First-principles data

## amorphous InGaZnO4 of low density (5.24 g/cm³), O atom (neighbours Ga at 1.82 Å (which has 4 O), Ga at 1.91 Å (4 O), Ga at 1.92 Å (4 O); 1.84 Å from the defect) at an O vacancy (charge +2; the missing O was bonded to 1 In and 2 Ga; nearest metals Ga at 1.9 Å, Ga at 2.2 Å, In at 2.7 Å, Ga at 3.2 Å and Zn at 3.5 Å)
r2SCAN with a full core hole results
remark: such values missed their lab check; a learned potential made the glass
defect-induced shift of the same atom's O K-edge onset: -0.35 eV
change in oxygen K-edge X-ray absorption centroid energy from that of the same atom without the defect: 0.25 eV